DFT results

| Compound | Case | Method | Remark | Mean energy of reaction per molecule [eV] | ΔE<sub>r</sub> of re-attaching the weakest-held molecule [eV] |
|---|---|---|---|---|---|
| bare Mo(110) | full inhibitor layer of 1,2,4-triazole (bound by triazole → C2H3N3*), 1.54 nm² cell, 2.6 molecules per nm² | r2SCAN+rVV10 | this method missed its lab check on layers' densities and losses | -5.01 | -4.76 |
| bare W(110) | full inhibitor layer of butylamine (bound by BuNH2 → C4H10N* + ½ H2), 1.48 nm² cell, 6.1 molecules per nm² | r2SCAN+rVV10 | this method missed its lab check on layers' densities and losses; this form may be reached only by further steps | -1.59 | -1.06 |
| Ru (0001), bare | full inhibitor layer of butanal (bound by butanal → C4H7O* + ½ H2), 1.57 nm² cell, 3.8 molecules per nm² | r2SCAN+rVV10 | this method missed its lab check on layers' densities and losses | -1.45 | -1.18 |
| a-Al<sub>2</sub>O<sub>3</sub> (7.2 OH/nm²) | full inhibitor layer of (tert-butyl)(dimethylamino)dimethylsilane (bound by SiMe2(tBu)(NMe2) + H* → SiC6H15* + C2H7N), 1.11 nm² cell, 1.8 molecules per nm² | rev-vdW-DF2//r2SCAN+rVV10 | r2SCAN+rVV10 missed its lab check on layers' densities and losses; one patch of a glass that a learned potential made; the slab has a lower form; this layer may not form | -1.14 | -1.10 |
| Cu (111), bare | full inhibitor layer of methanethiol (bound by MeSH → CH3S* + ½ H2), 1.48 nm² cell, 6.1 molecules per nm² | rev-vdW-DF2//r2SCAN+rVV10 | r2SCAN+rVV10 missed its lab check on layers' densities and losses | -1.02 | -1.03 |